Calculated properties

crystal & space group & case & theory & remark & result \\
\hline
Sc2(CN2)3 & R-3c & - & DD-r2SCANH & - & computed E_g 5.54 eV \\
IrSb₂ (iridium antimonide) & P2₁/c & - & DFT (r2SCAN) & - & bulk elastic modulus 129 GPa \\
BiThTe & P4/nmm & (111) surface & DFT (r2SCAN) & - & E_surf 0.52 J/m2 \\
(104)-oriented ordered RhIn₀.₇₅Ga₀.₂₅ surface & P4/mmm & - & DFT (r2SCAN) & - & work function 4.73 eV \\
AgAu3In4Te8 & P1 & - & r2SCAN+rVV10 & - & total magnetic moment per atom 0.00 μB/atom \\
Ta4Pd & P4/nmm & - & DFT (r2SCAN) & - & ρ 15.87 g/cm³; E_hull (compound itself excluded from the hull) 6 meV atom⁻¹; cohesive energy 7.34 eV atom⁻¹; electronic DOS g(E_F) 0.94 per eV per atom \\
Cu₃₃Ag₇ intermetallic & P1 & - & DFT (r2SCAN) & - & ρ 9.46 g/cm³; E_hull (compound itself excluded from the hull) 73 meV atom⁻¹; cohesive energy 3.64 eV atom⁻¹; electronic DOS g(E_F) 0.28 per eV per atom \\
ErPd3S4 & Pm-3n & (110) surface & RPBE & perhaps lowered by a distortion & E_surf 0.58 J/m2 \\